Simulation summary

- bare RuAl(110), ordered monolayer of the carboxylic acid C7HF5O2 (R-COOH → RCOO* + ½ H2, R = pentafluorophenyl), 3.19 molecules per nm², 2 per cell: optB88-vdW on rev-vdW-DF2 geometries (remark: not checked against measurements; r2SCAN+rVV10's magnetism here may be an artefact) reaction energy per molecule relative to the uncoated surface and gas-phase molecules (negative = favorable) -2.01 eV
- (111) face of bare aluminum, ordered monolayer of the phosphonic acid C18H39O3P (R-PO(OH)2 → RPO3H* + ½ H2, R = octadecyl), molecular coverage 4.84 nm⁻², 1 per periodic cell: BEEF-vdW on rev-vdW-DF2 geometries (remark: not checked against measurements; a thicker slab binds a little more weakly) reaction energy per molecule relative to the uncoated surface and gas-phase molecules (negative = favorable) -3.08 eV
- bare Ni(111), ordered monolayer of the thiol C6HF5S (R-SH → RS* + ½ H2, R = pentafluorophenyl), 2.75 molecules per nm², 1 per cell: rev-vdW-DF2 (remark: not checked against measurements; a lower structure may have been missed) reaction energy per molecule relative to the uncoated surface and gas-phase molecules (negative = favorable) -1.92 eV, area-normalised energy of reaction between the uncoated substrate and the vapour (negative when exothermic) -5.3 eV/nm²
- (110) face of bare tantalum, ordered monolayer of the carboxylic acid C13H10O2 (R-COOH → RCOO* + ½ H2, R = biphenyl-4-yl), molecular coverage 4.35 nm⁻², 2 per periodic cell: rev-vdW-DF2 (remark: not checked against measurements; a carboxylate has bent over, and binds through its carbon too) reaction energy per molecule relative to the uncoated surface and gas-phase molecules (negative = favorable) -3.93 eV, area-normalised energy of reaction between the uncoated substrate and the vapour (negative when exothermic) -17.1 eV/nm²
- pristine α-Al2O3(1-102), ordered monolayer of the sulfonic acid C8H18O3S (R-SO3H → RSO3* + H*, R = octyl, H* on a surface anion), molecular coverage 2.74 nm⁻², 2 per periodic cell: rev-vdW-DF2 (remark: not checked against measurements) reaction energy per molecule relative to the uncoated surface and gas-phase molecules (negative = favorable) -3.89 eV, area-normalised energy of reaction between the uncoated substrate and the vapour (negative when exothermic) -10.6 eV/nm²
- bare Ag(111), ordered monolayer of the alcohol C4H10O (R-OH → RO* + ½ H2, R = butyl), 3.97 molecules per nm², 2 per cell: rev-vdW-DF2 (remark: not checked against measurements) reaction energy per molecule relative to the uncoated surface and gas-phase molecules (negative = favorable) -0.02 eV, area-normalised energy of reaction between the uncoated substrate and the vapour (negative when exothermic) -0.1 eV/nm², surface work function prior to functionalisation 4.77 eV
- clean rutile GeO2 (110) surface, ordered monolayer of the thiol C4H10S (R-SH → RS* + H*, R = butyl, H* on a surface anion), molecular coverage 4.2 nm⁻², 3 per periodic cell: rev-vdW-DF2 (remark: not checked against measurements; sensitive to the slab's thickness; not every molecule is bonded to the surface; protons moved, so the layer isn't quite the equation's product) reaction energy per molecule relative to the uncoated surface and gas-phase molecules (negative = favorable) -1.38 eV, area-normalised energy of reaction between the uncoated substrate and the vapour (negative when exothermic) -5.8 eV/nm²
- TiO2 (anatase, (101) surface, no adsorbates), ordered monolayer of the thiol C6HF5S (R-SH → RS* + H*, R = pentafluorophenyl, H* on a surface anion), molecular coverage 3.45 nm⁻², 2 per periodic cell: optB88-vdW on rev-vdW-DF2 geometries (remark: not checked against measurements) reaction energy per molecule relative to the uncoated surface and gas-phase molecules (negative = favorable) -1.21 eV
- (110) face of bare niobium, ordered monolayer of the phosphonic acid C18H39O3P (R-PO(OH)2 → RPO3H* + ½ H2, R = octadecyl), molecular coverage 5.21 nm⁻², 2 per periodic cell: r2SCAN+rVV10 on rev-vdW-DF2 geometries (remark: not checked against measurements) reaction energy per molecule relative to the uncoated surface and gas-phase molecules (negative = favorable) -4.75 eV, surface work function prior to functionalisation 4.68 eV
- (111) face of bare platinum, ordered monolayer of the amine C12H27N (R-NH2 → RNH2*, R = dodecyl), molecular coverage 3.75 nm⁻², 1 per periodic cell: r2SCAN+rVV10 on rev-vdW-DF2 geometries (remark: not checked against measurements) reaction energy per molecule relative to the uncoated surface and gas-phase molecules (negative = favorable) -2.24 eV, surface work function prior to functionalisation 5.84 eV
- (0001) face of bare cobalt, ordered monolayer of the phosphonic acid C11H26NO3P (R-PO(OH)2 → RPO3H* + ½ H2, R = 11-aminoundecyl), molecular coverage 4.76 nm⁻², 1 per periodic cell: r2SCAN+rVV10 on rev-vdW-DF2 geometries (remark: not checked against measurements) reaction energy per molecule relative to the uncoated surface and gas-phase molecules (negative = favorable) -2.78 eV, surface work function prior to functionalisation 5.12 eV
- α-quartz SiO2(10-10) with 7.6 vicinal silanols per nm², ordered monolayer of the silanetriol C6H8O3Si (O-H* + R-Si(OH)3 → O-Si(OH)2R* + H2O, R = phenyl), 3.82 molecules per nm², 2 per cell: rev-vdW-DF2 (remark: not checked against measurements; the silanes aren't cross-linked) reaction energy per molecule relative to the uncoated surface and gas-phase molecules (negative = favorable) -0.67 eV, area-normalised energy of reaction between the uncoated substrate and the vapour (negative when exothermic) -2.6 eV/nm²
- bare hexagonal La2O3(0001), ordered monolayer of the carboxylic acid C7H6O2 (R-COOH → RCOO* + H*, R = phenyl, H* on a surface anion), molecular coverage 2.99 nm⁻², 2 per periodic cell: rev-vdW-DF2 (remark: not checked against measurements; includes a rearrangement of the surface) reaction energy per molecule relative to the uncoated surface and gas-phase molecules (negative = favorable) -2.18 eV, area-normalised energy of reaction between the uncoated substrate and the vapour (negative when exothermic) -6.5 eV/nm²
- (111) face of bare rhodium, ordered monolayer of the carboxylic acid C13H23F3O2 (R-COOH → RCOO* + ½ H2, R = 12,12,12-trifluorododecyl), molecular coverage 3.22 nm⁻², 1 per periodic cell: BEEF-vdW on rev-vdW-DF2 geometries (remark: not checked against measurements) reaction energy per molecule relative to the uncoated surface and gas-phase molecules (negative = favorable) -1.42 eV, surface work function prior to functionalisation 5.37 eV
- bare θ-TaN(0001), ending in Ta, ordered monolayer of the thiol C6H6S (R-SH → RS* + ½ H2, R = phenyl), 3.84 molecules per nm², 2 per cell: optB88-vdW on rev-vdW-DF2 geometries (remark: not checked against measurements; the uncoated surface has a lower, rebuilt form; a ring has leant over, and binds through its carbons) reaction energy per molecule relative to the uncoated surface and gas-phase molecules (negative = favorable) -3.65 eV
- bare tetragonal SrTiO3(001), SrO-ended, ordered monolayer of the sulfonic acid C4H10O3S (R-SO3H → RSO3* + H*, R = butyl, H* on a surface anion), 3.3 molecules per nm², 1 per cell: optB88-vdW on rev-vdW-DF2 geometries (remark: not checked against measurements) reaction energy per molecule relative to the uncoated surface and gas-phase molecules (negative = favorable) -3.45 eV
- bare GaN(10-10), ordered monolayer of the sulfonic acid C18H38O3S (R-SO3H → RSO3* + H*, R = octadecyl, H* on a surface anion), 4.06 molecules per nm², 2 per cell: rev-vdW-DF2 (remark: not checked against measurements) reaction energy per molecule relative to the uncoated surface and gas-phase molecules (negative = favorable) -4.89 eV, area-normalised energy of reaction between the uncoated substrate and the vapour (negative when exothermic) -19.8 eV/nm²
- (110) face of bare tungsten, ordered monolayer of the sulfonic acid C18H38O3S (R-SO3H → RSO3* + ½ H2, R = octadecyl), molecular coverage 4.04 nm⁻², 2 per periodic cell: rev-vdW-DF2 (remark: not checked against measurements) reaction energy per molecule relative to the uncoated surface and gas-phase molecules (negative = favorable) -3.84 eV, area-normalised energy of reaction between the uncoated substrate and the vapour (negative when exothermic) -15.5 eV/nm², surface work function prior to functionalisation 5.06 eV
- bare TiN(100), ordered monolayer of the carboxylic acid C13H23F3O2 (R-COOH → RCOO* + ½ H2, R = 12,12,12-trifluorododecyl), 3.2 molecules per nm², 2 per cell: r2SCAN+rVV10 on rev-vdW-DF2 geometries (remark: not checked against measurements) reaction energy per molecule relative to the uncoated surface and gas-phase molecules (negative = favorable) -3.43 eV, surface work function prior to functionalisation 2.79 eV
- (111) face of bare iridium, ordered monolayer of the sulfonic acid C12H26O3S (R-SO3H → RSO3* + ½ H2, R = dodecyl), molecular coverage 3.93 nm⁻², 1 per periodic cell: rev-vdW-DF2 (remark: not checked against measurements; a thicker slab probably binds a little more strongly) reaction energy per molecule relative to the uncoated surface and gas-phase molecules (negative = favorable) -1.90 eV, area-normalised energy of reaction between the uncoated substrate and the vapour (negative when exothermic) -7.5 eV/nm²
- bare wurtzite ZnO(10-10), ordered monolayer of the thiol C7H8S (R-SH → RS* + H*, R = benzyl, H* on a surface anion), molecular coverage 3.98 nm⁻², 2 per periodic cell: r2SCAN+rVV10 on rev-vdW-DF2 geometries (remark: not checked against measurements) reaction energy per molecule relative to the uncoated surface and gas-phase molecules (negative = favorable) -2.39 eV
- (110) face of bare molybdenum, ordered monolayer of C6H6O (R-OH → RO* + ½ H2, R = phenyl), molecular coverage 4.09 nm⁻², 2 per periodic cell: r2SCAN+rVV10 on rev-vdW-DF2 geometries (remark: not checked against measurements; a ring has leant over, and binds through its carbons) reaction energy per molecule relative to the uncoated surface and gas-phase molecules (negative = favorable) -2.27 eV
- ZrO2(001) (monoclinic, clean surface), ordered monolayer of the amine C12H27N (R-NH2 → RNH2*, R = dodecyl), molecular coverage 2.48 nm⁻², 2 per periodic cell: BEEF-vdW on rev-vdW-DF2 geometries (remark: not checked against measurements; the surface may rebuild to a lower form; includes a rearrangement of the surface) reaction energy per molecule relative to the uncoated surface and gas-phase molecules (negative = favorable) -1.87 eV
- clean rutile SnO2 (110) surface, ordered monolayer of the phosphonic acid C4H11O3P (R-PO(OH)2 → RPO3H* + H*, R = butyl, H* on a surface anion), molecular coverage 3.11 nm⁻², 2 per periodic cell: optB88-vdW on rev-vdW-DF2 geometries (remark: not checked against measurements; sensitive to the slab's thickness; a proton has passed between the heads, so the equation gives their average form) reaction energy per molecule relative to the uncoated surface and gas-phase molecules (negative = favorable) -3.77 eV